Simulation summary

Formula	Symmetry	Case	Theory	Remark	Result	measured
Si2GeSn	R3m, No. 160	+3% biaxial strain in the (10-10) plane, other dimensions held	GFN1-xTB (tight binding)	-	elastic strain energy 21.04 meV/atom; ⟨σ_∥⟩ (tension positive) 4.187 GPa	-
Pd4GeSi	Pmmn, No. 59	-	MACE-MPA-0 (machine-learned potential)	-	heat of formation -0.5 eV/atom	-
Pt2CoNiSi4	Pm	-	MACE-MPA-0 (machine-learned potential)	-	V/N 14 Å³/atom	-
Ba2Mn2Sb3Bi	Immm, No. 71	+3% biaxial strain in the (001) plane	PBE	-	maximum local spin moment 3.834 μ_B; elastic strain energy 12.09 meV/atom; ⟨σ_∥⟩ (tension positive) 2.008 GPa	-
antiperovskite ZnCo3C	-	spins ferromagnetic	PBE	-	electronic density of states near the Fermi level (within about 0.4 eV) 0.876 states/eV per atom; near-E_F spin polarization -28.33 %; maximum local spin moment 0.388 μ_B	-
wurtzite CdSe	P63mc	+1% uniaxial strain along [0001], other dimensions held	HSE06@PBE	-	theoretical minimum vertical band gap 1.258 eV	unstrained CdSe (P63mc): band gap 1.7 eV (300 K)
SnGe	F-43m, No. 216	-	r2SCAN	-	V/N 29 Å³/atom	-
Ba2CaWSe6	I4/m, No. 87	-	PBEsol	-	mass per unit volume 5.887 g/cm3; nearest-neighbor distance averaged over all atoms 2.676 Å; unit-cell edge length a 7.117 Å; length of lattice vector c 10.83 Å; mean first-shell distance at the Se site 2.506 Å	-
PdWTe4	P-3m1	-	LDA	-	electronic density of states near the Fermi level (within about 0.2 eV) 0.559 states/eV per atom	-
CuSn4	Ccce, No. 68	+3% biaxial strain in the (010) plane	PBEsol	doubtful: the k-mesh, or the interpolation on it, may be too coarse	⟨σ_∥⟩ (tension positive) 1.842 GPa	-
Al6Te2Se3S	Cm, No. 8	-	r2SCAN+rVV10	doubtful	CBM effective mass 0.48 m_0	-
NbNi9Al2	P4/mmm, No. 123	+1.5% uniaxial strain along [100], other dimensions held	optB88-vdW	doubtful	electronic density of states near the Fermi level (within about 0.4 eV) 0.543 states/eV per atom	-
Zr3Si3N8	R-3m, No. 166	-	PBE	-	V/N 11 Å³/atom	-
Ga4TeSe2S	P3m1, No. 156	-	HSE06@PBE	-	theoretical band gap 1.0 eV	-
HfSnO4	R-3m	-	PBE	-	mass per unit volume 8.964 g/cm3; nearest-neighbor distance averaged over all atoms 2.196 Å; unit-cell edge length a 3.560 Å; length of lattice vector c 18.29 Å; mean Sn-site bond distance (CN = 8) 2.218 Å	-
Ca2PtZn	Amm2	-	PET-MAD-S 1.6 (machine-learned potential)	-	V/N 24 Å³/atom	-